Computed values

CH3CHCH2(ads) on Rh(100)
functional: rev-vdW-DF2
closest C(ads)–Rh(surf) contact: 2.13 Å
maximum C-H bond length within the adsorbate: 1.12 Å
length of the longest C-C bond within the adsorbed species: 1.51 Å